Simulation summary

KAsSeO6 (P312), (11-20) surface, 9.7 Å film / r2SCAN / VBM depth below vacuum 7.63 eV